Calculations on CH₂CHCH₂* → CH₂CHCH* + H* on Ir(100) with harmonic transition-state theory on r2SCAN+rVV10//rev-vdW-DF2 (remark: the same calculation in rev-vdW-DF2 missed its lab check on barriers) yield a base-10 logarithm of the forward reaction rate constant in s⁻¹ at 200 °C of 11.8, a base-10 logarithm of the forward reaction rate constant in s⁻¹ at 300 °C of 12.0, a base-10 logarithm of the forward reaction rate constant in s⁻¹ at 400 °C of 12.2 and a log10 k_b (s⁻¹ per site, unit coverages) at 300 °C of 5.8. Calculations on the reaction Rh(hfac)(CO)2* → Rh(hfac)(CO)* + CO* on Rh(111) precovered with 5.7 NH per nm² (1.57 nm² cell, hfac: hexafluoroacetylacetonate) with harmonic transition-state theory on optB88-vdW//rev-vdW-DF2 (remark: the same calculation in rev-vdW-DF2 missed its lab check on clean surfaces' barriers; may be too fast, as any rise to the separated fragments isn't counted) yield a base-10 logarithm of the forward reaction rate constant in s⁻¹ at 200 °C of 9.3, a base-10 logarithm of the forward reaction rate constant in s⁻¹ at 300 °C of 10.0, a base-10 logarithm of the forward reaction rate constant in s⁻¹ at 400 °C of 10.5 and a common logarithm of the reaction probability per surface collision from the gas phase at 300 °C, layer blocking not included of 0.0. With harmonic transition-state theory on rev-vdW-DF2, we obtain for the reaction MoO2(acac)2* → MoO(acac)2* + O* on Mo(321) precovered with 1.2 acac per nm² (1.67 nm² cell, acac: acetylacetonate) (remark: this method missed its lab check on clean surfaces' barriers; the saddle has no imaginary mode on a rigid slab; may be too fast, as any rise to the separated fragments isn't counted) a base-10 logarithm of the forward reaction rate constant in s⁻¹ at 200 °C of 5.4, a base-10 logarithm of the forward reaction rate constant in s⁻¹ at 300 °C of 6.6, a base-10 logarithm of the forward reaction rate constant in s⁻¹ at 400 °C of 7.5 and a common logarithm of the reaction probability per surface collision from the gas phase at 300 °C, layer blocking not included of 0.0. Calculations on RuH₂(PF₃)₄* → RuH₂(PF₃)₃* + PF₃* on Ru(0001) precovered with 7.5 O atoms/nm² (lateral cell area: 1.59 nm²) with harmonic transition-state theory on optB88-vdW//rev-vdW-DF2 (remark: the same calculation in rev-vdW-DF2 missed its lab check on clean surfaces' barriers; an adsorbed state may be short-lived; it may split as it lands; an earlier saddle may be higher; may be too fast, as any rise to the separated fragments isn't counted; further bonds break past the saddle) yield a base-10 logarithm of the forward reaction rate constant in s⁻¹ at 200 °C of 10.1, a base-10 logarithm of the forward reaction rate constant in s⁻¹ at 300 °C of 10.5 and a base-10 logarithm of the forward reaction rate constant in s⁻¹ at 400 °C of 10.8. Calculations on the reaction Ni(iPr-amd)2* → Ni(iPr-amd)* + iPr-amd* on Ni/Si-terminated NiSi(111) precovered with 0.6 iPr-amd per nm² (1.54 nm² cell, iPr-amd: N,N'-diisopropylacetamidinate) with harmonic transition-state theory on optB88-vdW//rev-vdW-DF2 (remark: the same calculation in rev-vdW-DF2 missed its lab check on clean surfaces' barriers; the surface itself rearranges; the layer rearranges into a higher form than its reference, and a lower one may exist; DFT didn't follow the whole path; may be too fast, as any rise to the separated fragments isn't counted) yield a base-10 logarithm of the forward reaction rate constant in s⁻¹ at 200 °C of 1.5, a base-10 logarithm of the forward reaction rate constant in s⁻¹ at 300 °C of 3.6, a base-10 logarithm of the forward reaction rate constant in s⁻¹ at 400 °C of 5.1 and a common logarithm of the reaction probability per surface collision from the gas phase at 300 °C, layer blocking not included of 0.0. Calculations on the reaction Ru(C6H6)(chd)* → Ru(cyclo[CCHCHCHCHCH])(chd)* + H* on Al-terminated RuAl(100) precovered with 6.2 CH3 per nm² (1.61 nm² cell, chd: 1,3-cyclohexadiene) with harmonic transition-state theory on optB88-vdW//rev-vdW-DF2 (remark: the same calculation in rev-vdW-DF2 missed its lab check on clean surfaces' barriers; the barrier may be too high, as the path starts above the reactants' lowest state; may be too fast, as any rise to the separated fragments isn't counted) yield a base-10 logarithm of the forward reaction rate constant in s⁻¹ at 200 °C of -10.2, a base-10 logarithm of the forward reaction rate constant in s⁻¹ at 300 °C of -6.3, a base-10 logarithm of the forward reaction rate constant in s⁻¹ at 400 °C of -3.5 and a common logarithm of the reaction probability per surface collision from the gas phase at 300 °C, layer blocking not included of -15.7.